Computed values

According to TASK, rocksalt SrO [Fm-3m, cubic] (under biaxial strain of +2% in the (110) plane) (remark: doubtful) has an electron effective mass m* of 0.54 m_e. Measurements on unstrained SrO (Fm-3m) find an electron mass of 0.77 m_e (polaron, Hall mobility).
According to DFT-LDA, GaBr2I [C2/m, monoclinic] has an electron effective mass m* of 1.38 m_e.
At the r2SCAN meta-GGA level, SrCa3Po4 [Pm-3m] (+1% biaxial strain in the (110) plane) shows an electron effective mass m* of 0.36 m_e.
According to rev-vdW-DF2, InGaS3 [Cmc2_1, orthorhombic] (under biaxial strain of -2.4% in the (010) plane) has an electron effective mass m* of 0.21 m_e.
According to WC, Mg3Zn3S5Se [P1, triclinic] has an electron effective mass m* of 0.19 m_e.
At the HSE06+D3 level, ZrTeSe4 [C2/m, monoclinic] (+3% (100) biaxial strain, out-of-plane dimension fixed) shows an electron effective mass m* of 0.16 m_e.
According to LDA+U, Ca2CdZnO2S2 [P3m1] has an electron effective mass m* of 0.32 m_e.
At the DFT-LDA level, C7H6N2 [P2_1, monoclinic] (at 1 GPa) (remark: doubtful) shows an electron effective mass m* of 3.11 m_e.